DFT results

2H-BaNiO3 in P63/mmc, O vacancy by r2SCAN with HSE06 band edges => E_ZPL (hole capture, initial charge 0) 1.79 eV, Franck-Condon shift dFC for capture of a hole by a center of charge 0 0.61 eV, mean energy of the phonons coupled to hole capture by a centre of charge 0 51 meV, lower bound on the Huang–Rhys factor S for hole capture in charge state 0 11.8, classical hole capture barrier (q = 0) 0.58 eV, PL peak position for radiative hole capture by the 0 charge state 1.18 eV
SmCo2In in Pmma, (001) surface, ending in In over Sm by r2SCAN => vacuum work function 3.81 eV
KTb2CuS4(1 0 0) in Cmcm, KTb2CuS4-terminated, with KTb2CuS4 beneath by r2SCAN => γ_surf 0.87 J/m²
lithiowodginite (LiTa3O8), point defect Ti(Ta), site 8f at 0.24 0.09 0.75 by r2SCAN with HSE06 band edges => emission bandwidth at room temperature for electron capture by a center of charge 0 0.67 eV